Simulation summary

LAK predicts that B1 cadmium telluride (biaxial ε_∥ = +1.5%, (111) plane) has an electronic DOS in a window of about ±0.2 eV centered on the Fermi energy of 0.427 states/eV per atom, a mean Fermi speed of 4.368 10⁵ m/s, an energy difference ΔE with respect to the unstrained lattice of 2.897 meV atom⁻¹ and a mean in-plane stress (negative in compression) of 1.071 GPa.
rVV10 gives Bi3Se4 (R-3m) an electronic DOS in a window of about ±0.2 eV centered on the Fermi energy of 0.430 states/eV per atom, an elastic stiffness coefficient c11 of 58.14 GPa, an elastic stiffness coefficient c12 of 49.83 GPa, an elastic stiffness coefficient c13 of 29.18 GPa, an elastic stiffness coefficient c33 of 40.95 GPa and an elastic stiffness coefficient c44 of 22.27 GPa.
vdW-DF3-opt1 predicts that NiCoZr2 (Amm2) (-2% [001] uniaxial strain) has an electronic DOS in a window of about ±0.2 eV centered on the Fermi energy of 0.851 states/eV per atom and a mean Fermi speed of 3.074 10⁵ m/s.
AM05 predicts that Mo3Pt5 (Pmm2) has an electronic DOS in a window of about ±0.2 eV centered on the Fermi energy of 0.887 states/eV per atom.